Calculated properties

| compound | space group | system | method | result |
|---|---|---|---|---|
| lithium palladium bromide (Li6PdBr8) | I4/mmm, no. 139 | spin polarisation off | r2SCAN+rVV10 | heat of formation -1.4 eV/atom |
| O3 Sb1 V1 | Pnma, no. 62 | - | a test of r2SCAN+U's magnetic order (no splitting calculated) | average altermagnetic spin splitting (HSE06) 0.000 eV |
| MnBeB | Cmcm | - | r2SCAN meta-GGA | heat of formation -0.3 eV/atom |
| B2 Eu1 H4 O2 | P1, no. 1 | - | r2SCAN meta-GGA | maximum local magnetic moment 6.76 Bohr magnetons; saturation magnetic polarisation Js 0.99 T; energy of the lowest non-ferromagnetic order relative to the ferromagnetic state 2 meV per magnetic atom |
| Ru-In compound RuIn3 | P42/mnm, no. 136 | - | r2SCAN meta-GGA | heat of formation -0.2 eV/atom |
| PbBiFeSe4 | Imm2 | - | r2SCAN meta-GGA | heat of formation -0.4 eV/atom |
| Ca1 I1 Mn1 N1 | P-3m1, no. 164 | - | r2SCAN+rVV10 | heat of formation -1.0 eV/atom |
| NaCu2Sb2 | I4/mmm | - | r2SCAN+rVV10 | net magnetization 0.0 Bohr magnetons per atom |
| Li2PdO3 | C2/m | - | DD-r2SCANH with spin-orbit coupling | excess of the smallest direct bandgap over the fundamental bandgap at the DD-r2SCANH level 0.17 eV |
| lithium manganese fluoride (Li2MnF6) | P42/mnm, no. 136 | - | r2SCAN+U | heat of formation -2.9 eV/atom |
| Ca1 I4 Si1 Sr3 | C2/m, no. 12 | start: r²SCAN | G0W0 from r2SCAN | minimum direct gap from r²SCAN-based G₀W₀ 1.25 eV; minimum direct gap minus fundamental gap from G0W0 on top of r2SCAN 0.02 eV |
| potassium copper antimonide (K3Cu3Sb2) | R-3m, no. 166 | temperature: 300, doping: 20 | r2SCAN's bands with HSE06's correction to the gap (with spin-orbit coupling) | computed band gap with SOC (negative for band overlap) 1.81 eV |